low-density amorphous structure of InGaZnO4 at 5.24 grams per cubic centimetre, In atom (bonded to 6 O; 3.09 Å from the defect) at interstitial H (charge +1; as a hydroxyl; nearest metals Ga at 2.5 Å, Zn at 2.5 Å, Zn at 2.9 Å, In at 3.1 Å and In at 3.4 Å); r²SCAN (remark: not checked against measurements; a learned potential made the glass; without the cell's charged background, about 0.2 eV higher per unit of positive charge; with the core hole its sign may differ); initial-state indium 1s core-electron binding energy minus its mean value in the film without defects: -0.23 eV; initial-state indium 1s core-electron binding energy minus that of the same atom without the defect: 0.35 eV